Computed values

MoW₂NbC₄ in Pmm2 | MACE-MPA-0 (machine-learned potential) (remark: without LO-TO splitting) | highest Γ-point phonon frequency 622 1/cm
Pd₄SiGe₃ in R3 | PET-OMat-S (machine-learned potential) (remark: without LO-TO splitting) | highest Γ-point phonon frequency 284 1/cm
κ-Fe₃AlC in Pm3̄m | rev-vdW-DF2 (remark: without LO-TO splitting) | highest Γ-point phonon frequency 692 1/cm
RbKAl₂Cl₈ in Cmmm | r2SCAN+rVV10 (remark: without LO-TO splitting) | highest Γ-point phonon frequency 406 1/cm